Formula  Symmetry  System  Functional  Result  measured
Al4As5Tl  I-4  -  r²SCAN+rVV10  density 4.77 g/cm³; energy above competing phases 28 meV/atom; cohesive energy 3.73 eV/atom  -
BaTe4Yb  P4/nbm  -  PBE  density 6.56 g/cm³; energy above competing phases 9 meV/atom; cohesive energy 3.31 eV/atom; states at Fermi level 0.25 per eV per atom  -
CoFeLu  Imma  -  PBE  density 10.57 g/cm³; energy above competing phases -10 meV/atom; cohesive energy 4.94 eV/atom; states at Fermi level 0.83 per eV per atom  -
AgCsFeTe2  I-4m2  -  r²SCAN+rVV10  density 5.90 g/cm³; energy above competing phases 64 meV/atom; cohesive energy 3.26 eV/atom  -
NaGeCl3  R3c  -  r²SCAN+rVV10  density 2.41 g/cm³; energy above competing phases 24 meV/atom; cohesive energy 3.24 eV/atom  -
BeHfN2  I-42d  -  r²SCAN+rVV10  density 9.03 g/cm³; cohesive energy 6.34 eV/atom  -
Os4Pt  P6_3/mmc  -  r²SCAN  density 22.25 g/cm³; energy above competing phases 61 meV/atom; cohesive energy 7.57 eV/atom; states at Fermi level 0.72 per eV per atom  -
orthorhombic Cu2GeSe3  -  -  r²SCAN  density 5.60 g/cm³; energy above competing phases 12 meV/atom; cohesive energy 3.50 eV/atom; states at Fermi level 0.12 per eV per atom  density = 5.65 g/cm³
As2O3  Fdd2  -  r²SCAN+rVV10  density 4.13 g/cm³; cohesive energy 4.21 eV/atom  As2O3 (arsenolite, Fd-3m): density = 3.865 g/cm³ (X-ray density); As2O3 (phase not stated): cohesive energy = 4.16 eV per atom (heats of formation)
NbBeAlH8  P-42m  -  r²SCAN  density 2.35 g/cm³; energy above competing phases 245 meV/atom; cohesive energy 2.84 eV/atom; states at Fermi level 0.11 per eV per atom  -
AgCl4Hg  P2_1/c  -  r²SCAN+rVV10  density 4.99 g/cm³; energy above competing phases 30 meV/atom; cohesive energy 2.21 eV/atom; states at Fermi level 0.19 per eV per atom  -
F3LiNi  R3c  -  r²SCAN+U  density 4.06 g/cm³; energy above competing phases 9 meV/atom  -
PbThF6  P-6m2  -  r²SCAN+rVV10  density 8.21 g/cm³; energy above competing phases 36 meV/atom; cohesive energy 5.58 eV/atom  -
Th3Sn2C  P4/mbm  no spin  r²SCAN  density 10.01 g/cm³; cohesive energy 5.85 eV/atom; states at Fermi level 0.527 per eV per atom  -
AgF4MoO2  P2/m  -  r²SCAN+U  density 3.89 g/cm³; energy above competing phases 94 meV/atom  -
HgS2Tl2  C2/m  -  r²SCAN+rVV10  density 7.99 g/cm³; energy above competing phases 48 meV/atom; cohesive energy 2.63 eV/atom  -